Within PET-MAD-S 1.6 (machine-learned potential), C$_6$NbTa$_5$ (Pmmm) (+1.5% (001) biaxial strain) is found to have an average volume per atom of 11.3 Å^3/atom.

kappa-Al$_2$O$_3$ (+1% (001) biaxial strain) was studied in PBEsol (remark: doubtful), where its hole conductivity effective mass (directional harmonic mean) equals 1.497 m0.

Ga$_3$HfNi$_{12}$ (P4/mmm) (+2% (001) biaxial strain) was studied in LDA, where its average volume per atom equals 11.1 Å^3/atom.

Within PBE, L12 FePt$_3$ (Pm$\bar{3}$m) is found to have a density of electronic states g(E) within roughly 0.2 eV on either side of the Fermi level of 1.030 states/eV per atom, an average electron speed at the Fermi level of 3.342 10⁵ m/s, a spin polarisation in the vicinity of the Fermi level of -35.42 % and a maximum spin magnetic moment on a single atom of 3.244 μB. As measured, it has an ordered moment of 3.3 μB (Cu3Au type, for Fe, 0 K, saturation moment).

ilmenite-type LiO$_3$Ta (R$\bar{3}$) was studied in HSE06@PBE, where its calculated E$_g$ equals 6.30 eV. Measurements on LiO3Ta (R3c) find a band gap of 4.7 eV.

Fe$_2$Ni$_2$O (Cmmm) (-0.75% [001] uniaxial strain) was studied in PBEsol, where its a-axis lattice constant equals 6.168 angstrom, its lattice constant b equals 6.627 angstrom, its unit-cell parameter c equals 2.576 angstrom, its mass per unit volume equals 7.730 g/cm3, its ⟨d$_{NN}$⟩ equals 1.966 angstrom and its shortest Ni–neighbor distance in the first coordination shell equals 1.913 angstrom.

Bi2CrFeO6 (R3) was studied in PBE+U, where its formation energy per atom equals -1.83 eV per atom.

Within PBEsol, BeCd$_3$S$_2$Se$_2$ (P3m1) (+1% equibiaxial strain in (11$\bar{2}$0), other strain components zero) is found to have a hole conductivity effective mass (directional harmonic mean) of 0.343 m0, a strain energy of 1.730 meV/atom and an avg. in-plane stress (+ = tension) of 1.391 GPa.

Within LDA, C$_4$Nb$_3$Ti$_3$ (P3m1) (using the Ti$_3$V$_3$C$_4$ cell parameters) is found to have a density of electronic states g(E) within roughly 0.2 eV on either side of the Fermi level of 0.464 states/eV per atom.

Within PET-OMat-S (machine-learned potential), MnCoPtNi (Pmmm) is found to have an incompressibility of 119 GPa.

O$_4$TaW (P$\bar{6}$m2) (+0.75% (0001) biaxial strain) was studied in rVV10, where its lattice strain perpendicular to the (0001) planes equals -0.396 %.

CoIrNiSi6 (P3m1) was studied in revTPSS (remark: doubtful: it includes the strain energy of another functional's geometry), where its formation energy per atom equals -0.50 eV per atom.

Within PW91, B$_4$CrFe (P$\bar{6}$m2) (+2% [1$\bar{1}$00] uniaxial strain) is found to have a density of electronic states g(E) within roughly 0.2 eV on either side of the Fermi level of 0.476 states/eV per atom.

GaAlN2 (P3m1) (+1.2% biaxial strain in the (0001) plane) was studied in PBE, where its lattice strain perpendicular to the (0001) planes equals -0.578 %.

GaAl3N4 (Cm) (-2.25% biaxial strain in the (001) plane, other dimensions held) was studied in MACE-MPA-0+D3(BJ) (machine-learned potential), where its strain energy equals 14.93 meV/atom and its avg. in-plane stress (+ = tension) equals -10.40 GPa.

CoCu (Pm$\bar{3}$m) was studied in PBE, where its density of electronic states g(E) within roughly 0.2 eV on either side of the Fermi level equals 0.826 states/eV per atom, its average electron speed at the Fermi level equals 3.221 10⁵ m/s, its spin polarisation in the vicinity of the Fermi level equals -70.12 % and its maximum spin magnetic moment on a single atom equals 1.434 μB.